Formula  Space group  System  Theory  Remark  Calculated smallest direct gap [eV]
oxygen (O)  Cmme  -  r2SCAN+D3(BJ)+SOC  -  1.102
BeFeSi  I4mm  in the BeOsSi lattice  DFT-PBEsol  doubtful: the gap is so narrow that the bands may be crossed or inverted  0.587
Cs3SO4F  I4/mcm  -  DFT-HSE06  -  6.835
SbSe2  C2/m  +1% (001) biaxial strain  r2SCAN+D3(BJ)  -  0.950